Computed values

Crystal	System	Functional	Remark	Activation barrier (from the adsorbed state) [eV]	Transition-state energy (relative to the separated reactants) [eV]	Reverse barrier (from the adsorbed products) [eV]
α-cristobalite SiO2(101) with 4.9 single silanols per nm²	etch step (*O)3SiCl + H2O(g) → (*O)3Si(OH) + HCl(g) (H2O replacing Cl), 1.63 nm² cell	r2SCAN+rVV10	this method missed its lab check on barriers; a higher saddle may lie on the way	1.03	0.28	0.93